Computed values

LAK on r2SCAN geometries predicts that a Zn atom (bonded to 4 O; 2.63 Å from the defect) at interstitial H (charge -1; as H on metal; nearest metals Ga at 1.6 Å, In at 2.1 Å, Zn at 2.6 Å, Zn at 3.2 Å and Zn at 3.3 Å) in amorphous InGaZnO4 (cooled at 3 K/ps) (remark: such values missed their lab check; a learned potential made the glass; usually not the lowest form at this charge; includes a lasting rearrangement of the glass) has a ⁶⁷Zn C_Q of -22.9 MHz.